Computed values

Q: What does optB88-vdW give for Ba$_{2}$NiPtRu$_{2}$Ge$_{4}$ in P$\bar{4}$m2, no. 115 ((001) in-plane biaxial strain of +0.75%)?
A: The N(E) within ~0.2 eV of E$_{F}$ is 0.379 states/eV per atom.

Q: What does SevenNet-0 (machine-learned potential) give for Ba$_{2}$CuH$_{6}$ in I4/mmm, no. 139?
A: The compression modulus is 40 GPa.

Q: What does HSE06 hybrid DFT give for SbInF$_{6}$ in R$\bar{3}$, no. 148 (ε$_{biax}$ = -2.25% in the (0001) plane, all other strains zero) (remark: doubtful: it relaxed to a cell whose proportions differ from the given one's by over 8%)?
A: The electron effective mass is 0.57 m_e.

Task: estimate the MACE-MPA-0 (machine-learned potential) result for Cd$_{3}$Hg$_{2}$ZnSe$_{6}$ in P3m1, no. 156.
Answer: min. optical phonon freq. at Γ (imag. as negative) 17.91 cm^-1

Q: What does HSE06 hybrid DFT give for FeCu$_{2}$Ga$_{3}$ in P4/mmm, no. 123?
A: The C33 is 171.8 GPa, the C44 is 73.92 GPa, the Poisson's ratio from the Hill-averaged bulk and shear moduli is 0.309, the polycrystalline longitudinal sound velocity is 4.994 km/s, the transverse elastic wave velocity in the polycrystal is 2.627 km/s and the elastic Debye temperature θ$_{D}$ is 373.4 K.

Q: What does r²SCAN+rVV10 give for As$_{2}$WTe$_{3}$ in P$\bar{3}$m1, no. 164?
A: The heat of formation is 0.38 eV/atom.

Q: What does HSE12s give for LaRhP in I4$_{1}$md, no. 109?
A: The computed bandgap is 0.00 eV.
Experimentally, it has a band gap of 0 eV (a metal, no gap).

Task: estimate the DFT-LDA result for FeI3 in R-3 (remark: doubtful: the smearing may have much effect on the result).
Answer: magnetic moment per atom 1.05 μ_B/atom

Task: estimate the PET-OMat-S (machine-learned potential) result for SrCu$_{2}$Se$_{2}$ in C2/c, no. 15.
Answer: min. optical phonon freq. at Γ (imag. as negative) 38.30 cm^-1

Task: estimate the TPSS result for Mg$_{3}$WPt$_{12}$ in P4/mmm, no. 123.
Answer: N(E) within ~0.4 eV of E$_{F}$ 0.673 states/eV per atom

Q: What does GLLB-SC give for CdSnZn2Te4 in I-4?
A: The electron effective mass is 0.25 m_e.

Q: What does PET-OMAD-S (machine-learned potential) give for a 2D form of Mo$_{2}$S$_{2}$SeTe (both in-plane lattice constants changed by +0.8%)?
A: The energy relative to the unstrained structure is 1.594 meV per atom and the average in-plane stress (tensile positive) is 1.035 N/m.